Simulation summary

According to PBEsol, B2Se2ClF (Amm2) has a directional harmonic mean hole mass ⟨1/mh*⟩⁻¹ of 0.776 m_e.
At the MACE-MPA-0 (machine-learned potential) level, Ru2Co (P-62m) shows an enthalpy of formation of 0.1 eV per atom.